Simulation summary

| formula | system | functional | remark | result |
|---|---|---|---|---|
| Sn4/Ti(0001) | most stable horizontal arrangement | DFT-PBEsol | the program warned about an electronic state; the slab's magnetism may be an artefact | d$_{min}$(Sn-Sn) in the cluster 2.95 Å; nearest-neighbour distance to surface Ti 2.70 Å; net Hirshfeld spin moment of the cluster 0.0 Bohr magnetons; cluster adhesion energy referenced to the unrelaxed gas-phase cluster in its supported shape (positive means bound) 11.20 eV |
| Sn4/Ru(0001) | most stable three-dimensional or standing geometry | r²SCAN+rVV10 | the program warned about an electronic state | d$_{min}$(Sn-Sn) in the cluster 2.93 Å; nearest-neighbour distance to surface Ru 2.59 Å; Σq_Bader over the cluster atoms 0.81 e; net Hirshfeld spin moment of the cluster 0.0 Bohr magnetons; cluster adhesion energy referenced to the unrelaxed gas-phase cluster in its supported shape (positive means bound) 10.05 eV |